First-principles data

[optB88-vdW] D022 VAl3: density of states within about 0.4 eV of the Fermi level = 0.288 states/eV per atom
[BEEF-vdW] TiNb2Mo3 in P4/mmm, tetragonal: density of states within about 0.4 eV of the Fermi level = 1.091 states/eV per atom
[PBEsol+D3(BJ)] Au3Cu5 in Cmmm, orthorhombic: density of states within about 0.4 eV of the Fermi level = 0.247 states/eV per atom
[MS-B86bl] ZrNbCN in Pmm2, orthorhombic, substitutional selenium on the nitrogen site (Se_N) (next to 4 Nb and 2 Zr), 1 of 8 replaced: density of states within about 0.4 eV of the Fermi level = 0.273 states/eV per atom